DFT results

formula	space group	method	mean electronic dielectric constant ε∞	zero-frequency electronic refractive index (directional average)
orthorhombic Br2Cl2Cs2Pt	Pmm2, no. 25	PBEsol	2.874	1.695